Calculated properties

When the originally bare (1-102) face of alpha-Al<sub>2</sub>O<sub>3</sub> after uptake of 1.6 HBr molecules per square nanometer (A = 1.22 nm² per surface cell) is calculated with r²SCAN+rVV10 (remark: from a provisional projection), the back-bond strength as mean ICOHP before modification, O–Al bonds that stay intact at surface O bonding to 1 added H is -5.51 eV and the back-bond strength as mean ICOHP after modification, intact O–Al bonds of surface O bonded to 1 added H is -4.02 eV.
We ran LAK on r²SCAN geometries on an O atom (bonded to 2 Ga and 1 Zn at 1.86 to 2.09 Å) in amorphous gallium zinc oxide with an atomic Ga:Zn ratio of 2:1 (non-defective cell, melt-quench realization 8) (remark: such values missed their lab check; a learned potential made the glass) and found that its NQCC C_Q for ¹⁷O is 5.19 MHz.
We ran r²SCAN+rVV10 on the band of the wag of CH2 bonded to C and three Ru (2 modes per cell) at the reacting site after the step ZnEt* → Zn* + Et* (earlier: ZnEt2 dissociates at its bond to Et) on pristine Ru(0001) (A<sub>cell</sub> = 1.0 nm²) (remark: such values missed their lab check in r2SCAN+rVV10; the product may have lower forms) and found that its harmonic wavenumber of the lowest mode in the band is 1376 cm-1 and its highest harmonic frequency in the band is 1387 cm-1.
When an O vacancy with added Cl near the interface of amorphous La2O3 on amorphous SiO2 (0.5 Å into the amorphous La2O3 from interface 1) is calculated with hybrid DFT (HSE06) (remark: one site in one model; includes a wider rearrangement of the stack; its depth differs with its charge; not checked against measurements), the Cl binding energy at fixed charge state q = 0 (free-atom reference, positive = bound) is 2.65 eV and the binding energy with respect to atomic Cl (positive = exothermic binding) at E<sub>F</sub> = E<sub>C</sub> of amorphous La<sub>2</sub>O<sub>3</sub> is 4.50 eV.
We ran DD-r²SCAN on a H interstitial complexed with substitutional Ca on the Hf site in monoclinic hafnium(IV) oxide (net spin moment: 1 μB for charge +2, 0 μB for charge +1) (remark: the same atoms are lower as another defect) and found that its mass-weighted atomic displacement between the relaxed +2 and +1 charge states is 3.46 amu^½ Å and its peak atomic displacement for the +2/+1 charge-state pair is 0.15 angstrom.
We ran rev-vdW-DF2 on the reaction CHCCCHCCHO* → CHCCCHCCO* + H* on Ir(100) (remark: not checked against measurements) and found that its reaction energy relative to isolated adsorbed species, without coadsorbate interactions is -0.10 eV.
We ran DD-r²SCAN on substitutional Zn on the Sn site complexed with substitutional Al on the Sn site in rutile tin(IV) oxide (energetically preferred configuration in each charge state) (remark: not checked against measurements) and found that its relaxation volume in charge state -2 with the Fermi level at the valence band maximum is -4.5 Å^3 and its trace of the relaxation volume tensor for q = -2, E<sub>F</sub> at the CBM is -21.7 Å^3.
We ran r²SCAN+rVV10 on wurtzite AlN co-doped with Ga (8.33% of cation sites) and Y (8.33% of cation sites) (stress-free, single Al<sub>40</sub>Ga<sub>4</sub>Y<sub>4</sub>N<sub>48</sub> special quasirandom structure, lowest-barrier path found without constraints for polarization reversal in 48 formula units) (remark: not checked against measurements) and found that its barrier height for polarization switching is 78.1 meV per formula unit.
When the gas-phase protolysis WH2Cp2 + CH3CH2OH → WH2(CH3CH2O)Cp + CpH is calculated with r²SCAN-D4//ωB97X-D3(BJ) (remark: the same calculation in ωB97M-V missed its lab check on activation energies; part of the path wasn't followed, so the barrier may be higher), the activation enthalpy ΔH‡ at 298 K for the singlet pathway from isolated reactants is 112.5 kJ/mol.
When MoO<sub>2</sub>Cl<sub>2</sub>* dissociation into MoOCl<sub>2</sub>* and O* on the Si-terminated (112) surface of tetragonal MoSi<sub>2</sub> with 7.3 preadsorbed H atoms per nm² (lateral cell area: 1.24 nm²) is calculated with harmonic transition-state theory on optB88-vdW//rev-vdW-DF2 (remark: the same calculation in rev-vdW-DF2 missed its lab check on clean surfaces' barriers; the surface itself rearranges; the layer rearranges into a higher form than its reference, and a lower one may exist; an adsorbed state may be short-lived; it may split as it lands; may be too fast, as any rise to the separated fragments isn't counted), the log10 of the rate constant of the forward reaction in s⁻¹ at 200 °C is 6.3, the log10 of the rate constant of the forward reaction in s⁻¹ at 300 °C is 7.5 and the log10 of the rate constant of the forward reaction in s⁻¹ at 400 °C is 8.4.
When Sc<sub>3</sub>OsC<sub>4</sub> (space group Immm) is calculated with LAK (remark: not checked against measurements; the lattice has imaginary phonons at 295 K in one or more functionals), the product of bulk resistivity and electron mean free path for current along a, with constant mean free path is 29.9 ×10⁻¹⁶ Ω m², the resistivity–mean free path product for transport along b, constant-λ approximation is 8.71 ×10⁻¹⁶ Ω m², the product of bulk resistivity and electron mean free path for current along c, with constant mean free path is 68.3 ×10⁻¹⁶ Ω m² and the direction-averaged ρ₀λ product (constant mean free path approximation) is 18.4 ×10⁻¹⁶ Ω m².
When the band of the O-H stretch of hydrogen-bonded OH bonded to Si (one mode per cell) at the reacting site before the step O-HfCl3* + H2S → O-HfCl2(SH)* + HCl (earlier: HfCl4 binds at O-H and loses Cl as HCl) on α-cristobalite SiO2(101) with 4.9 single silanols per nm² (1.6 nm² cell) is calculated with r²SCAN+rVV10 (remark: not checked against measurements), the absolute IR intensity A per cell (E-field perpendicular to the surface) is 110 km/mol.
We ran PBEsol on HSE06 geometries on substitutional Zr on the La site in A-lanthanum sesquioxide (charge 0, spin 1/2, about Cs symmetry, nucleus: La with 7 O at 2.36 to 2.69 Å, 4.02 Å from the atom with the most spin, mean of 2 alike) (remark: this charge is never the stable one) and found that its Voronoi atomic spin population ρ is 0.008 electrons.
When a shorted capacitor of wurtzite Al0.67Sc0.33N (0001) between Mo(110) electrodes (8 cation planes thick, ordered alloy with zigzag chains of the rarer cation, bcc Mo strained to fit the film, abrupt single-domain model, with 1/3 N removed and 1/3 O added for each outermost cation at its top interface, polarized toward the top interface) is calculated with r²SCAN+rVV10 (remark: not checked against measurements; includes any change in the interface's reconstruction), the uncorrected N-exchange energy of the interface with respect to the stoichiometric interface, N<sub>2</sub> and O<sub>2</sub> at 0 K is -3.02 eV per N replaced.
When an Mo atom dissolved interstitially in amorphous AlN (mean over the most stable site of each cell) is calculated with PBEsol on r²SCAN geometries (remark: not checked against measurements; a learned potential made the glass), the transition level ε(+/2+) measured from the VBM is 0.84 eV.
When a W interstitial in galena (lead monosulfide) (space group Fm-3m) is calculated with r²SCAN+rVV10 (remark: this charge state isn't settled), the closest tungsten–sulfur distance, charge state +6 is 2.23 angstrom, the closest tungsten–sulfur distance, charge state +5 is 2.27 angstrom, the closest tungsten–sulfur distance, charge state +4 is 2.31 angstrom, the closest tungsten–sulfur distance, charge state +3 is 2.29 angstrom and the closest tungsten–sulfur distance, charge state +1 is 2.28 angstrom.